- P-4m2 GaAlAs2 with 3.4×10²⁰ Be atoms/cm³ occupying 3.12% of the Al positions, periodically doped ordered alloy, neutral impurities, r2SCAN cell parameters from before doping, excluding SOC: LAK on r2SCAN geometries (remark: not checked against measurements) band velocity relative to the undoped band's (corrected for the array's band folding, at the Fermi surface) 0.99, spectral weight kept by the unfolded band (at the Fermi surface) 97 %, share of the band on Be (at the Fermi surface) 0.6 %, share of the band on the replaced atom before doping (at the Fermi surface) 0.3 %
- hexagonal 2H-MoTe2 (P63/mmc) with Mo sites 4.17% occupied by Nb (5.4×10²⁰ dopants/cm³), layered bulk, neutral dopants in a periodic supercell, undoped r2SCAN+rVV10 lattice parameters, without SOC: TASK on r2SCAN+rVV10 geometries (remark: not checked against measurements) band velocity relative to the undoped band's (corrected for the array's band folding, at the Fermi surface) 0.93, spectral weight kept by the unfolded band (at the Fermi surface) 80 %, share of the band on Nb (at the Fermi surface) 5.8 %, share of the band on the replaced atom before doping (at the Fermi surface) 3.0 %
- α-phase Ga2O3 (space group R-3c) with 3.12% of the Ga atoms replaced by Hf (1.3×10²¹ cm⁻³), neutral dopants arranged periodically, fixed undoped r2SCAN cell, without spin-orbit interaction: LAK on r2SCAN geometries (remark: not checked against measurements) band velocity relative to the undoped band's (corrected for the array's band folding, at the Fermi surface) 0.98, spectral weight kept by the unfolded band (at the Fermi surface) 97 %, share of the band on Hf (at the Fermi surface) 1.0 %, share of the band on the replaced atom before doping (at the Fermi surface) 1.7 %
- MgZnO2 in space group Pmc2₁ doped to 1.3×10²¹ cm⁻³ with Zr on the Mg sublattice (6.25% of sites), periodically doped ordered alloy, neutral impurities, r2SCAN cell parameters from before doping, excluding SOC: LAK on r2SCAN geometries (remark: not checked against measurements) band velocity relative to the undoped band's (corrected for the array's band folding, at the Fermi surface) 0.97, spectral weight kept by the unfolded band (at the Fermi surface) 93 %, share of the band on Zr (at the Fermi surface) 2.6 %, share of the band on the replaced atom before doping (at the Fermi surface) 0.6 %
- Sn-doped GaSb (F-43m, 5.5×10²⁰ cm⁻³, 3.12% of Sb sites substituted), periodic impurity array (q = 0), undoped r2SCAN+rVV10 latt. params., w/o SOC: TASK on r2SCAN geometries (remark: not checked against measurements) band velocity relative to the undoped band's (corrected for the array's band folding, at the Fermi surface) 1.01, spectral weight kept by the unfolded band (at the Fermi surface) 93 %, share of the band on Sn (at the Fermi surface) 4.9 %, share of the band on the replaced atom before doping (at the Fermi surface) 2.4 %
- InP (F-43m) with Al on 6.25% of the In sites (1.2×10²¹ cm⁻³), periodic array of neutral dopants, at the undoped r2SCAN+rVV10 lattice, no spin-orbit coupling: LAK on r2SCAN geometries (remark: not checked against measurements) band velocity relative to the undoped band's (corrected for the array's band folding, conduction band, at the level that one electron per dopant would reach) 0.98, spectral weight kept by the unfolded band (conduction band, at the level that one electron per dopant would reach) 96 %, share of the band on Al (conduction band, at the level that one electron per dopant would reach) 1.8 %, share of the band on the replaced atom before doping (conduction band, at the level that one electron per dopant would reach) 3.6 %
- Sb-doped CdTe (F-43m, 9.0×10²⁰ cm⁻³, 6.25% of Te sites substituted), periodic impurity array (q = 0), undoped r2SCAN+rVV10 latt. params., w/o SOC: r2SCAN (remark: not checked against measurements; the mass is rough, as the band is strongly mixed) band velocity relative to the undoped band's (corrected for the array's band folding, at the Fermi surface) 1.03
- P-doped ZnTe (F-43m, 2.8×10²⁰ cm⁻³, 1.56% of Te sites substituted), periodic impurity array (q = 0), undoped r2SCAN+rVV10 latt. params., w/o SOC: r2SCAN (remark: not checked against measurements) band velocity relative to the undoped band's (corrected for the array's band folding, at the Fermi surface) 0.98, spectral weight kept by the unfolded band (at the Fermi surface) 97 %, share of the band on P (at the Fermi surface) 2.0 %, share of the band on the replaced atom before doping (at the Fermi surface) 1.3 %
- InGaZnO4 (space group R3m) with 6.25% B substitution on the Ga sublattice (7.7×10²⁰ cm⁻³), crystal with separate Ga and Zn layers, neutral dopants in a periodic supercell, undoped r2SCAN lattice parameters, Cs site symmetry, without SOC: r2SCAN (remark: not checked against measurements) band velocity relative to the undoped band's (corrected for the array's band folding, conduction band, at the level that one electron per dopant would reach) 0.99, spectral weight kept by the unfolded band (conduction band, at the level that one electron per dopant would reach) 94 %, share of the band on B (conduction band, at the level that one electron per dopant would reach) 0.4 %, share of the band on the replaced atom before doping (conduction band, at the level that one electron per dopant would reach) 1.0 %
- Zn-doped GaSb (F-43m, 2.7×10²⁰ cm⁻³, 1.56% of Ga sites substituted), periodic impurity array (q = 0), undoped r2SCAN+rVV10 latt. params., w/o SOC: r2SCAN (remark: not checked against measurements) band velocity relative to the undoped band's (corrected for the array's band folding, at the Fermi surface) 0.99, spectral weight kept by the unfolded band (at the Fermi surface) 98 %, share of the band on Zn (at the Fermi surface) 0.8 %, share of the band on the replaced atom before doping (at the Fermi surface) 0.4 %
- InGaZnO4 (R3m) containing 1.4×10²¹ cm⁻³ of Te_Ga defects (11.1% of Ga sites), crystal with separate Ga and Zn layers, neutral dopants in a periodic supercell, undoped r2SCAN lattice parameters, Cs site symmetry, without SOC: HSE06 on r2SCAN geometries (remark: not checked against measurements; another form is close in energy, and other methods may prefer it) band velocity relative to the undoped band's (corrected for the array's band folding, conduction band, at the level that one electron per dopant would reach) 0.94, spectral weight kept by the unfolded band (conduction band, at the level that one electron per dopant would reach) 77 %, share of the band on Te (conduction band, at the level that one electron per dopant would reach) 5.6 %, share of the band on the replaced atom before doping (conduction band, at the level that one electron per dopant would reach) 1.8 %
- GaN:As (P6₃mc) with [As] = 6.1×10²⁰ cm⁻³ (1.39% of N sites), neutral dopants arranged periodically, fixed undoped r2SCAN cell, without spin-orbit interaction: TASK on r2SCAN geometries (remark: not checked against measurements) band velocity relative to the undoped band's (corrected for the array's band folding, conduction band, at the level that one electron per dopant would reach) 1, spectral weight kept by the unfolded band (conduction band, at the level that one electron per dopant would reach) 97 %, share of the band on As (conduction band, at the level that one electron per dopant would reach) 0.4 %, share of the band on the replaced atom before doping (conduction band, at the level that one electron per dopant would reach) 0.9 %
- GaN:In (P6₃mc) with [In] = 6.1×10²⁰ cm⁻³ (1.39% of Ga sites), neutral dopants arranged periodically, fixed undoped r2SCAN cell, without spin-orbit interaction: TASK on r2SCAN geometries (remark: not checked against measurements) band velocity relative to the undoped band's (corrected for the array's band folding, conduction band, at the level that one electron per dopant would reach) 0.99, spectral weight kept by the unfolded band (conduction band, at the level that one electron per dopant would reach) 99 %, share of the band on In (conduction band, at the level that one electron per dopant would reach) 1.4 %, share of the band on the replaced atom before doping (conduction band, at the level that one electron per dopant would reach) 0.5 %
- S-doped AlAs (F-43m, 6.25% of As sites substituted, 1.4×10²¹ cm⁻³), neutral dopants arranged periodically, fixed undoped r2SCAN cell, without spin-orbit interaction: TASK on r2SCAN geometries (remark: not checked against measurements) band velocity relative to the undoped band's (corrected for the array's band folding, at the Fermi surface) 1.03, spectral weight kept by the unfolded band (at the Fermi surface) 96 %, share of the band on S (at the Fermi surface) 4.9 %, share of the band on the replaced atom before doping (at the Fermi surface) 2.4 %
- InN:S (P6₃mc) with [S] = 4.5×10²⁰ cm⁻³ (1.39% of N sites), neutral dopants arranged periodically, fixed undoped r2SCAN cell, without spin-orbit interaction: TASK on r2SCAN geometries (remark: not checked against measurements) band velocity relative to the undoped band's (corrected for the array's band folding, at the Fermi surface) 1, spectral weight kept by the unfolded band (at the Fermi surface) 99 %, share of the band on S (at the Fermi surface) 0.5 %, share of the band on the replaced atom before doping (at the Fermi surface) 0.9 %
- Se-doped AlP (F-43m, 6.25% of P sites substituted, 1.5×10²¹ cm⁻³), neutral dopants arranged periodically, fixed undoped r2SCAN cell, without spin-orbit interaction: r2SCAN (remark: not checked against measurements) band velocity relative to the undoped band's (corrected for the array's band folding, at the Fermi surface) 1.02, spectral weight kept by the unfolded band (at the Fermi surface) 92 %, share of the band on Se (at the Fermi surface) 3.8 %, share of the band on the replaced atom before doping (at the Fermi surface) 2.7 %
- C-doped BP (F-43m, 6.25% of P sites substituted, 2.7×10²¹ cm⁻³), neutral dopants arranged periodically, fixed undoped r2SCAN cell, without spin-orbit interaction: HSE06 on r2SCAN geometries (remark: not checked against measurements) band velocity relative to the undoped band's (corrected for the array's band folding, at the Fermi surface) 1.01, spectral weight kept by the unfolded band (at the Fermi surface) 98 %, share of the band on C (at the Fermi surface) 4.1 %, share of the band on the replaced atom before doping (at the Fermi surface) 3.6 %
- Se-doped InSb (F-43m, 9.0×10²⁰ cm⁻³, 6.25% of Sb sites substituted), periodic impurity array (q = 0), undoped r2SCAN+rVV10 latt. params., w/o SOC: LAK on r2SCAN geometries (remark: not checked against measurements) band velocity relative to the undoped band's (corrected for the array's band folding, at the Fermi surface) 0.94, spectral weight kept by the unfolded band (at the Fermi surface) 74 %, share of the band on Se (at the Fermi surface) 4.9 %, share of the band on the replaced atom before doping (at the Fermi surface) 3.1 %
- MgZnO2 in space group Pmc2₁ doped to 2.6×10²¹ cm⁻³ with Sn on the Mg sublattice (12.5% of sites), periodically doped ordered alloy, neutral impurities, r2SCAN cell parameters from before doping, excluding SOC: HSE06 on r2SCAN geometries (remark: not checked against measurements; the host is distorted throughout the cell) band velocity relative to the undoped band's (corrected for the array's band folding, conduction band, at the level that one electron per dopant would reach) 0.71, spectral weight kept by the unfolded band (conduction band, at the level that one electron per dopant would reach) 60 %, share of the band on Sn (conduction band, at the level that one electron per dopant would reach) 14 %, share of the band on the replaced atom before doping (conduction band, at the level that one electron per dopant would reach) 1.1 %
- 4H-SiC (P63mc) with Tl on 2.78% of the C sites (1.3×10²¹ cm⁻³), periodic array of neutral dopants, site beside 4 Si (hexagonal), at the undoped r2SCAN lattice, site symmetry 3m, no spin-orbit coupling: HSE06 on r2SCAN geometries (remark: not checked against measurements; another form is close in energy, and other methods may prefer it) band velocity relative to the undoped band's (corrected for the array's band folding, valence band, at the level that one hole per dopant would reach) 0.91, spectral weight kept by the unfolded band (valence band, at the level that one hole per dopant would reach) 77 %, share of the band on Tl (valence band, at the level that one hole per dopant would reach) 0.4 %, share of the band on the replaced atom before doping (valence band, at the level that one hole per dopant would reach) 2.1 %
- HfS2 (P-3m1) with 1.04% of the S sites occupied by Cl (3.1×10²⁰ cm⁻³), layered bulk, neutral dopants in a periodic supercell, undoped r2SCAN+rVV10 lattice parameters, without SOC: LAK on r2SCAN+rVV10 geometries (remark: not checked against measurements) band velocity relative to the undoped band's (corrected for the array's band folding, at the Fermi surface) 0.97, spectral weight kept by the unfolded band (at the Fermi surface) 77 %, share of the band on Cl (at the Fermi surface) 0.2 %, share of the band on the replaced atom before doping (at the Fermi surface) 0.2 %
- N-doped InAs (F-43m, 6.25% of As sites substituted, 1.1×10²¹ cm⁻³), periodic impurity array (q = 0), undoped r2SCAN+rVV10 latt. params., w/o SOC: TASK on r2SCAN geometries (remark: not checked against measurements) band velocity relative to the undoped band's (corrected for the array's band folding, conduction band, at the level that one electron per dopant would reach) 1.06, spectral weight kept by the unfolded band (conduction band, at the level that one electron per dopant would reach) 62 %, share of the band on N (conduction band, at the level that one electron per dopant would reach) 8.0 %, share of the band on the replaced atom before doping (conduction band, at the level that one electron per dopant would reach) 3.4 %
- GaP (F-43m) with Sn on 6.25% of the Ga sites (1.5×10²¹ cm⁻³), periodic array of neutral dopants, at the undoped r2SCAN lattice, no spin-orbit coupling: LAK on r2SCAN geometries (remark: not checked against measurements) band velocity relative to the undoped band's (corrected for the array's band folding, at the Fermi surface) 0.98, spectral weight kept by the unfolded band (at the Fermi surface) 85 %, share of the band on Sn (at the Fermi surface) 14 %, share of the band on the replaced atom before doping (at the Fermi surface) 3.8 %
- InGaZnO4 (R3m) containing 1.4×10²¹ cm⁻³ of Sc_Ga defects (11.1% of Ga sites), gallium and zinc occupying different crystal layers, neutral dopant superlattice, r2SCAN cell parameters of the undoped host, SOC excluded: TASK on r2SCAN geometries (remark: not checked against measurements) band velocity relative to the undoped band's (corrected for the array's band folding, conduction band, at the level that one electron per dopant would reach) 0.99, spectral weight kept by the unfolded band (conduction band, at the level that one electron per dopant would reach) 96 %, share of the band on Sc (conduction band, at the level that one electron per dopant would reach) 0.8 %, share of the band on the replaced atom before doping (conduction band, at the level that one electron per dopant would reach) 2.1 %